HSE06 on r²SCAN geometries predicts that an O atom (bonded to 3 Ga; 3.62 Å from the defect) at interstitial H (charge +1; as a hydroxyl; nearest metals Ga at 2.4 Å, Zn at 2.4 Å, Ga at 3.0 Å, Zn at 3.1 Å and Zn at 3.5 Å) in amorphous Ga-Zn oxide (Ga:Zn = 1:1) (remark: such values missed their lab check; a learned potential made the glass) has a quadrupole coupling C_Q of ¹⁷O of 4.36 MHz.

HSE06 on r²SCAN geometries predicts that an O atom (bonded to 1 In and 2 Ga; 2.80 Å from the defect) at an O vacancy holding one H (charge +1; as H on metal; the missing O was bonded to 1 In and 2 Ga; nearest metals Ga at 1.7 Å, In at 2.1 Å, Ga at 2.3 Å, Ga at 3.2 Å and Ga at 3.4 Å) in amorphous In-Ga oxide (In:Ga = 1:5) (remark: such values missed their lab check; a learned potential made the glass) has a quadrupole coupling C_Q of ¹⁷O of 5.46 MHz.

r2SCAN predicts that an O atom (bonded to 2 Ga and 1 Zn; 3.71 Å from the defect) at interstitial H (charge +1; as a hydroxyl; nearest metals Ga at 2.3 Å, Zn at 2.5 Å, Zn at 2.5 Å, Ga at 2.9 Å and Ga at 3.1 Å) in a-Ga-Zn-O (cation ratio Ga:Zn = 2:1) (remark: such values missed their lab check; a learned potential made the glass) has a quadrupole coupling C_Q of ¹⁷O of 5.10 MHz and a field-gradient asymmetry η of 0.20.

HSE06 on r²SCAN geometries gives an O atom (bonded to 3 Ga; 3.50 Å from the defect) at interstitial H (charge +1; as a hydroxyl; nearest metals Ga at 2.5 Å, Ga at 2.5 Å, Ga at 2.8 Å, Zn at 3.1 Å and Zn at 3.3 Å) in a-Ga-Zn-O (cation ratio Ga:Zn = 5:1) (remark: such values missed their lab check; a learned potential made the glass) a quadrupole coupling C_Q of ¹⁷O of 6.66 MHz.